[PET-MAD-S 1.6 (machine-learned potential)] B2 CoGa (Pm-3m), ε_biax = -1.5% in the (001) plane (remark: without LO-TO splitting): highest phonon wavenumber at q = 0 (without LO–TO splitting) = 254 cm-1